First-principles data

Calculations on tetragonal MnAc2BaS5 in I4/mcm with r2SCAN+rVV10 yield a minimum Mn–S interatomic distance of 2.34 Å, a minimum Ac–S interatomic distance of 2.90 Å and a minimum Ba–S interatomic distance of 3.46 Å.
Calculations on triclinic C18H12Cl2N2O in P-1 with r2SCAN+rVV10 yield a minimum C–H interatomic distance of 1.08 Å, a minimum C–O interatomic distance of 1.23 Å, a minimum C–N interatomic distance of 1.33 Å, a dNN(N–N) of 1.35 Å, a dNN(C–C) of 1.36 Å and a minimum C–Cl interatomic distance of 1.73 Å.
With DFT (r2SCAN), we obtain for cubic Cr4GaLiS8 in F-43m a minimum Ga–S interatomic distance of 2.31 Å, a minimum Cr–S interatomic distance of 2.36 Å and a minimum Li–S interatomic distance of 2.36 Å.
Calculations on orthorhombic OsBaK2O5 in Immm with DFT (r2SCAN) yield a minimum Os–O interatomic distance of 1.91 Å, a minimum K–O interatomic distance of 2.70 Å and a minimum Ba–O interatomic distance of 2.84 Å.
With DFT (r2SCAN), we obtain for orthorhombic Sc4PTe3 in Cmmm a minimum Sc–P interatomic distance of 2.58 Å and a minimum Sc–Te interatomic distance of 2.89 Å.
Calculations on monoclinic LiRbSi2O5 in P21 with DFT (r2SCAN) yield a minimum Si–O interatomic distance of 1.57 Å, a minimum Li–O interatomic distance of 1.91 Å and a minimum Rb–O interatomic distance of 2.81 Å.
Calculations on cubic SnFeNb6 in Pm-3 with DFT (r2SCAN) yield a dNN(Nb–Nb) of 2.50 Å, a minimum Nb–Fe interatomic distance of 2.89 Å and a minimum Nb–Sn interatomic distance of 2.94 Å.
Calculations on orthorhombic CaNaPO4 in Cmcm with DFT (r2SCAN) yield a minimum P–O interatomic distance of 1.53 Å, a minimum Ca–O interatomic distance of 2.30 Å and a minimum Na–O interatomic distance of 2.35 Å.
Calculations on orthorhombic Al6ZnRu5 in Immm with DFT (r2SCAN) yield a minimum Ru–Al interatomic distance of 2.50 Å and a minimum Zn–Al interatomic distance of 2.70 Å.
With r2SCAN+rVV10, we obtain for triclinic NpSe4Cl6 in P-1 a dNN(Se–Se) of 2.31 Å and a minimum Np–Cl interatomic distance of 2.55 Å.
Calculations on CeFeSi-type TiGdGe with DFT (r2SCAN) yield a minimum Ti–Ge interatomic distance of 2.73 Å and a minimum Gd–Ge interatomic distance of 3.01 Å.
With r2SCAN+rVV10, we obtain for monoclinic BiZnSr2P in P21/m a minimum Zn–P interatomic distance of 2.25 Å, a minimum Zn–Bi interatomic distance of 2.73 Å and a minimum Sr–P interatomic distance of 2.94 Å.